Computed values

1. GeSi3C3Sn [P3m1], at 1.5 GPa: optB86b-vdW density of states within about 0.2 eV of the Fermi level 0.219 states/eV per atom